compound, space group, functional, result
BaCrOsO6, #149, r2SCAN, electron density of states mass 2.3 m_e; effective density of conduction states at 300 K 8.8e+19 per cm³; distance to the next conduction band of its spin 0.00 eV; hole mass 0.95 m_e; hole density of states mass 2.6 m_e; effective density of valence states at 300 K 1.1e+20 per cm³
ZnNiF5, P21/c, r2SCAN+U, electron density of states mass 4.3 m_e; effective density of conduction states at 300 K 2.3e+20 per cm³; distance to the next conduction band of its spin 0.14 eV; hole mass 11 m_e; hole density of states mass 10 m_e; effective density of valence states at 300 K 8.4e+20 per cm³
C18H20N4, P-1, r2SCAN+rVV10, electron density of states mass 3.4 m_e; effective density of conduction states at 300 K 1.5e+20 per cm³; distance to the next conduction band 0.06 eV; hole mass 5.0 m_e; hole density of states mass 11 m_e; effective density of valence states at 300 K 9.1e+20 per cm³
C16H17BrO4, #4, r2SCAN+rVV10, electron density of states mass 11 m_e; effective density of conduction states at 300 K 9.6e+20 per cm³; distance to the next conduction band 0.00 eV; hole mass 26 m_e; hole density of states mass 13 m_e; effective density of valence states at 300 K 1.1e+21 per cm³
Pb2MgTeO8, #65, r2SCAN, electron density of states mass 0.20 m_e; effective density of conduction states at 300 K 2.2e+18 per cm³; distance to the next conduction band 3.50 eV; hole mass 2.0 m_e; hole density of states mass 1.8 m_e; effective density of valence states at 300 K 6.3e+19 per cm³
Sr2LaIrO6, #12, r2SCAN, electron density of states mass 3.9 m_e; effective density of conduction states at 300 K 1.9e+20 per cm³; distance to the next conduction band of its spin 0.04 eV; hole mass 2.9 m_e; hole density of states mass 3.5 m_e; effective density of valence states at 300 K 1.7e+20 per cm³
CdAl2GeO6, #15, r2SCAN, electron density of states mass 0.39 m_e; effective density of conduction states at 300 K 6.1e+18 per cm³; distance to the next conduction band 2.54 eV; hole mass 8.9 m_e; hole density of states mass 13 m_e; effective density of valence states at 300 K 1.2e+21 per cm³
RbPuF5, #15, r2SCAN, electron density of states mass 14 m_e; effective density of conduction states at 300 K 1.4e+21 per cm³; distance to the next conduction band of its spin 0.00 eV; distance to the conduction bottom of the other spin 1.04 eV; hole density of states mass 15 m_e; effective density of valence states at 300 K 1.4e+21 per cm³
C24H34N2O2Si2, #2, r2SCAN+rVV10, electron density of states mass 4.3 m_e; effective density of conduction states at 300 K 2.3e+20 per cm³; distance to the next conduction band 0.20 eV; hole mass 42 m_e; hole density of states mass 12 m_e; effective density of valence states at 300 K 1.1e+21 per cm³
Na2MgTeS4, #74, r2SCAN, electron density of states mass 0.58 m_e; effective density of conduction states at 300 K 1.1e+19 per cm³; distance to the next conduction band 0.99 eV; hole mass 0.82 m_e; hole density of states mass 1.0 m_e; effective density of valence states at 300 K 2.5e+19 per cm³
ordered Sr0.5Ca0.5SnS2, #10, r2SCAN+rVV10, electron density of states mass 0.35 m_e; effective density of conduction states at 300 K 5.3e+18 per cm³; distance to the next conduction band 0.64 eV; hole mass 0.37 m_e; hole density of states mass 0.35 m_e; effective density of valence states at 300 K 5.2e+18 per cm³
NaZnFe2(PO4)3, #19, r2SCAN+U, electron density of states mass 14 m_e; effective density of conduction states at 300 K 1.4e+21 per cm³; distance to the next conduction band of its spin 0.00 eV; distance to the conduction bottom of the other spin 0.15 eV; hole mass 19 m_e; hole density of states mass 13 m_e
Na2BeSnF6, #1, r2SCAN, electron density of states mass 1.2 m_e; effective density of conduction states at 300 K 3.5e+19 per cm³; distance to the next conduction band 0.83 eV; hole mass 2.6 m_e; hole density of states mass 4.0 m_e; effective density of valence states at 300 K 2e+20 per cm³
Fr2CoF5, #47, r2SCAN+U, electron density of states mass 24 m_e; effective density of conduction states at 300 K 3e+21 per cm³; distance to the next conduction band of its spin 0.07 eV; hole density of states mass 17 m_e; effective density of valence states at 300 K 1.8e+21 per cm³; distance to the next valence band of its spin 0.08 eV
BaLuCuTe2Se, Cmcm, r2SCAN+rVV10, electron density of states mass 0.48 m_e; effective density of conduction states at 300 K 8.4e+18 per cm³; distance to the next conduction band 0.57 eV; hole mass 0.51 m_e; hole density of states mass 0.58 m_e; effective density of valence states at 300 K 1.1e+19 per cm³
CaSnS2, #14, r2SCAN, electron density of states mass 0.82 m_e; effective density of conduction states at 300 K 1.8e+19 per cm³; distance to the next conduction band 0.20 eV; hole mass 0.22 m_e; hole density of states mass 0.34 m_e; effective density of valence states at 300 K 4.9e+18 per cm³
C7H9NO, #14, r2SCAN+rVV10, electron density of states mass 2.7 m_e; effective density of conduction states at 300 K 1.1e+20 per cm³; distance to the next conduction band 0.00 eV; hole mass 2.6 m_e; hole density of states mass 2.5 m_e; effective density of valence states at 300 K 9.9e+19 per cm³
Ba4GaON3, #61, r2SCAN, electron density of states mass 0.85 m_e; effective density of conduction states at 300 K 2e+19 per cm³; distance to the next conduction band 0.00 eV; hole mass 1.4 m_e; hole density of states mass 3.4 m_e; effective density of valence states at 300 K 1.6e+20 per cm³
RbGdS2, #166, r2SCAN+rVV10, electron density of states mass 1.1 m_e; effective density of conduction states at 300 K 2.9e+19 per cm³; distance to the next conduction band of its spin 0.32 eV; hole mass 1.0 m_e; hole density of states mass 1.8 m_e; effective density of valence states at 300 K 6.1e+19 per cm³
C9H10BrNO4S, #2, r2SCAN+rVV10, electron density of states mass 5.9 m_e; effective density of conduction states at 300 K 3.6e+20 per cm³; distance to the next conduction band 0.05 eV; hole mass 2.9 m_e; hole density of states mass 6.9 m_e; effective density of valence states at 300 K 4.5e+20 per cm³
KSnP, #160, r2SCAN+rVV10, electron density of states mass 1.3 m_e; effective density of conduction states at 300 K 3.6e+19 per cm³; distance to the next conduction band 1.35 eV; hole mass 0.51 m_e; hole density of states mass 1.9 m_e; effective density of valence states at 300 K 6.7e+19 per cm³
Mg6Sn2Si, #71, r2SCAN, electron density of states mass 0.60 m_e; effective density of conduction states at 300 K 1.2e+19 per cm³; distance to the next conduction band 0.02 eV; hole mass 0.29 m_e; hole density of states mass 0.70 m_e; effective density of valence states at 300 K 1.5e+19 per cm³
CsRb2Tl3Cl6, #12, r2SCAN+rVV10, electron density of states mass 0.50 m_e; effective density of conduction states at 300 K 8.9e+18 per cm³; distance to the next conduction band 0.61 eV; hole mass 2.4 m_e; hole density of states mass 3.5 m_e; effective density of valence states at 300 K 1.7e+20 per cm³
Bi3Ru3O11, Pn-3, HSE06, electron density of states mass 5.4 m_e; effective density of conduction states at 300 K 3.2e+20 per cm³; hole mass 0.99 m_e; hole density of states mass 0.67 m_e; effective density of valence states at 300 K 1.4e+19 per cm³
ordered CeBr0.5Cl2.5, #6, r2SCAN+U, electron density of states mass 30 m_e; effective density of conduction states at 300 K 4.1e+21 per cm³; distance to the next conduction band of its spin 0.01 eV; distance to the conduction bottom of the other spin 0.89 eV; hole mass 37 m_e; hole density of states mass 18 m_e
Ba2LaWO6, #14, r2SCAN+U, electron density of states mass 0.90 m_e; effective density of conduction states at 300 K 2.1e+19 per cm³; distance to the next conduction band of its spin 0.00 eV; distance to the conduction bottom of the other spin 0.33 eV; hole mass 4.6 m_e; hole density of states mass 6.2 m_e
NH4AuWSe4, #82, r2SCAN+rVV10, electron density of states mass 2.7 m_e; effective density of conduction states at 300 K 1.1e+20 per cm³; distance to the next conduction band 0.27 eV; hole mass 1.5 m_e; hole density of states mass 6.5 m_e; effective density of valence states at 300 K 4.1e+20 per cm³
LiIn2AsO6, #146, r2SCAN, electron density of states mass 0.29 m_e; effective density of conduction states at 300 K 3.9e+18 per cm³; distance to the next conduction band 3.42 eV; hole mass 4.1 m_e; hole density of states mass 15 m_e; effective density of valence states at 300 K 1.5e+21 per cm³
Cr(NH3)2HP2O7·3H2O, #2, r2SCAN+U+rVV10, electron density of states mass 17 m_e; effective density of conduction states at 300 K 1.7e+21 per cm³; distance to the next conduction band of its spin 0.18 eV; hole density of states mass 23 m_e; effective density of valence states at 300 K 2.8e+21 per cm³; distance to the next valence band of its spin 0.07 eV
SrTe2F11, #72, r2SCAN, electron density of states mass 18 m_e; effective density of conduction states at 300 K 1.8e+21 per cm³; distance to the next conduction band of its spin 0.00 eV; hole mass 5.3 m_e; hole density of states mass 5.2 m_e; effective density of valence states at 300 K 2.9e+20 per cm³
CsPbScI6, #149, r2SCAN+rVV10, electron density of states mass 19 m_e; effective density of conduction states at 300 K 2.1e+21 per cm³; distance to the next conduction band 0.00 eV; hole mass 6.6 m_e; hole density of states mass 8.4 m_e; effective density of valence states at 300 K 6.1e+20 per cm³
SrSi7N10, #7, r2SCAN, electron density of states mass 0.48 m_e; effective density of conduction states at 300 K 8.2e+18 per cm³; distance to the next conduction band 0.25 eV; hole mass 2.6 m_e; hole density of states mass 3.3 m_e; effective density of valence states at 300 K 1.5e+20 per cm³